First-principles data

Mg2Al3CrS8 in R-3m
functional: r2SCAN shifted to the HSE06 gap
refractive index at 589 nm (across c): 2.41
refractive index at 589 nm (along c): 2.50

CaGe3Br8 in R-3m
functional: r2SCAN+rVV10 shifted to the HSE06 gap
refractive index at 589 nm (across c): 2.41
refractive index at 589 nm (along c): 2.31

CsFeInH6 in P312
functional: r2SCAN shifted to the HSE06 gap
refractive index at 589 nm (across c): 2.15
refractive index at 589 nm (along c): 1.92

BaPdTe in P63/mmc
functional: r2SCAN+rVV10 shifted to the HSE06 gap
refractive index at 589 nm (across c): 4.09
refractive index at 589 nm (along c): 3.33